{"formula": "W₃Nb₂Ta", "sg": "P1", "xc": "DFT-LDA", "remark": "doubtful: it includes the strain energy of another functional's geometry", "relative energy E_rel (reference: Amm2 ordering) [meV per atom]": -3.127}
{"formula": "ordered Sc₀.₅In₀.₅N", "sg": "P4/mmm", "xc": "r2SCAN meta-GGA", "relative energy E_rel (reference: Amm2 ordering) [meV per atom]": 14.80}
{"formula": "Nb₂CN", "sg": "Cmmm", "case": "P4/mmm order", "xc": "DFT (PBE)", "remark": "doubtful: it includes the strain energy of another functional's geometry", "relative energy E_rel (reference: Amm2 ordering) [meV per atom]": 5.336}
{"formula": "ordered In₀.₇₅Ga₀.₂₅P", "sg": "Amm2", "case": "C2 order", "xc": "AM05", "remark": "doubtful: it includes the strain energy of another functional's geometry", "relative energy E_rel (reference: Amm2 ordering) [meV per atom]": 0.151}